We ran vdW-DF2 on rhombohedral Cs₂AuBr [R-3m, #166] and found that its B0 is 11 GPa. When Ca2AuN [R3m] is calculated with PET-MAD-S 1.6 (machine-learned potential), the B0 is 62 GPa. We ran SevenNet-l3i5 (machine-learned potential) on tetragonal Rh₄Zn₃Al [I4/mmm, #139] and found that its B0 is 184 GPa. When monoclinic ordered Ge₀.₅Sn₀.₅S₁.₅Se₀.₅ [Pm, #6] is calculated with rVV10, the B0 is 38 GPa. When tetragonal K₂CaMgP₂ [P-4m2, #115] is calculated with PET-MAD-S 1.6 (machine-learned potential), the B0 is 29 GPa. When MoNi4 [R-3m] is calculated with GGA-PBEsol, the B0 is 226 GPa. When tetragonal TiIn₄N₅ [I-4m2, #119] is calculated with GGA-PBEsol, the B0 is 144 GPa. When Pb3Ge2Si [P3m1] is calculated with GGA-PBEsol, the B0 is 43 GPa.